First-principles data

Task: estimate the HSE06 result for Hf-site W (W_Hf) in HfO₂ (space group Pca2₁) (charge 0, spin 1, about C1 symmetry, nucleus: Hf with 7 O at 2.04 to 2.25 Å, 3.51 Å from the atom with the most spin) (remark: hardly checked against measurements for such a metal; the electron may be partly the host's own; the isotropic part lacks core polarization).
Answer: principal ¹⁷⁷Hf hyperfine value (smallest in size) 5.13 MHz, principal ¹⁷⁷Hf hyperfine value (middle in size) 5.40 MHz and principal ¹⁷⁷Hf hyperfine value (largest in size) 6.28 MHz

Q: What does PBEsol give for the band of the C-C stretch of CH bonded to two C and Ru (mixed with the bend of CH bonded to two C and Ru; scissor of CH2 bonded to two C; the higher in wavenumber of 2 such; one mode per cell) at the reacting site after the step Ru(chd)(CO)3 → Ru(chd)(CO)2* + CO (chd = 1,3-cyclohexadiene) on α-cristobalite SiO2(101) with 4.9 single silanols per nm² (1.6 nm² cell) (remark: such values missed their lab check in r2SCAN+rVV10; the product may have lower forms)?
A: The harmonic wavenumber is 1418 cm-1.

Task: estimate the RPBE//r2SCAN+rVV10 result for the removal of one surface atom as SiCl4(g) on Si₀.₅Ge₀.₅(100) with the buckled-dimer p(2×2) reconstruction, originally bare, with an adsorbed Cl density of 8.2 atoms nm⁻² (1.23 nm² cell) (remark: not checked against measurements; a rebuilt layer, which a real surface needn't reach; an upper bound; one random arrangement of the alloy).
Answer: removal energy (at the easiest site found, with any ligands taken from the surface) 1.35 eV

Q: What does DD-RSH-CAM give for interstitial Cu (Cuᵢ) in ZnMgSe₂ (space group P4̄m2) (an ordered alloy) (remark: a lower state may be missing; less sure for a partly filled d or f shell; a charge may not be stable; this method missed its lab check)?
A: The transition level above valence band (+1/-1) is 3.70 eV and the transition level below conduction band (+1/-1) is 0.05 eV.

Q: What does r2SCAN+rVV10 give for perovskite SrHfO3 with 1 Na for Sr and 1 F for O in 8 formula units (lowest arrangement found, stress-free, space group Pm, pseudocubic axes a ≤ b ≤ c) (remark: not checked against measurements; includes local shifts around the defects)?
A: The mean polar displacement of Hf along a is 0.018 Å, the mean polar displacement of Hf along b is 0.000 Å, the mean polar displacement of Hf along c is 0.009 Å and the ionic polarization from formal charges is 1.9 μC/cm².

Q: What does PBEsol on HSE06 geometries give for the Si-Ca pair (Si_Zr–Ca_Zr) in monoclinic ZrO₂ (space group P2₁/c) (charge -1, spin 1/2, about C1 symmetry, nucleus: Ca with 7 O at 2.19 to 2.61 Å, part of the defect, 4.69 Å from the atom with the most spin) (remark: this charge is never the stable one)?
A: The quadrupole coupling eQVzz/h of ⁴³Ca is -5.04 MHz and the net spin on the atom (in its Voronoi cell) is 0.007 electrons.

Q: What does ωB97X-D3(BJ) give for the transition state of the gas-phase ligand exchange Ir(acac)(cod) + Al(CH3)3 → Ir(CH3)(cod) + Al(acac)(CH3)2 (singlet path, step 2 of 2; acac: acetylacetonate, cod: 1,5-cyclooctadiene)?
A: The magnitude of the imaginary frequency is 78 cm-1, the Ir-Al distance (additional bond between the two reactants) is 2.60 Å, the Ir-Al Mayer bond order (additional bond between the two reactants) is 0.38 and the total Hirshfeld charge on the first reactant's atoms is 0.18 e.

Q: What does r2SCAN+rVV10 give for MoO₂Cl₂ on the bare nickel (100) surface (coverage 1.04 per nm², intact) (remark: at best metastable, as a reacted form is lower in r2SCAN+rVV10)?
A: The shortest bond from adsorbate Mo to surface Ni is 2.46 Å, the shortest bond from adsorbate Cl to surface Ni is 2.33 Å, the shortest bond from adsorbate O to surface Ni is 1.97 Å, the largest change in Mo-Cl bond length on adsorption is 0.275 Å and the largest change in Mo-O bond length on adsorption is 0.134 Å.

Q: What does ωB97X-D3(BJ) give for the gas-phase formation of Si(CH₂CH₃)₄ and Zn(C₂H₅)(CH₃) from Si(CH₂CH₃)₃(CH₃) and Zn(C₂H₅)₂ via ligand exchange?
A: The Si-C distance (reacting bond in the first reactant) is 1.88 Å, the Si-C Mayer bond order (reacting bond in the first reactant) is 1.16, the Hirshfeld charge on the Si in the first reactant is 0.37 e, the Zn-C distance (reacting bond in the second reactant) is 1.96 Å, the Zn-C Mayer bond order (reacting bond in the second reactant) is 0.97 and the Hirshfeld charge on the Zn in the second reactant is 0.48 e.

Q: What does ωB97X-D3(BJ) give for the vapor-phase abstraction reaction of Ga(C₂H₅)₃ with oxygen atoms producing Ga(C₂H₄)(C₂H₅)₂ and OH?
A: The C-H distance (reacting bond in the first reactant) is 1.10 Å, the C-H Mayer bond order (reacting bond in the first reactant) is 0.97, the Hirshfeld charge on the Ga in the first reactant is 0.50 e and the Hirshfeld charge on the C at the reaction site in the first reactant is -0.13 e.

Task: estimate the rev-vdW-DF2 result for the reaction Ir(CH2CHCHCH2)(Cp)* + O* → Ir(CH2CHCHCH2)* + cyclo[CH(O)CHCHCHCH]* on Ir(211) precovered with 7.7 O per nm² (1.82 nm² cell) (remark: this method missed its lab check on clean surfaces' barriers; the path's real top is probably higher; only an estimate, as no saddle converged).
Answer: activation barrier from the separately adsorbed reactants 3.02 eV

Task: estimate the r2SCAN+rVV10 result for polar orthorhombic (Pca21) HfO₂ with N on 3.12% of the anion sites and compensating vacancies on 1.56% of the O sites (clamped to the polar phase's (111) plane at 0% biaxial strain, in its own lowest orientation, Hf32O61N2 cell) (remark: not checked against measurements).
Answer: shortest edge of the pseudocubic cell 5.020 Å, middle edge of the pseudocubic cell 5.061 Å and longest edge of the pseudocubic cell 5.237 Å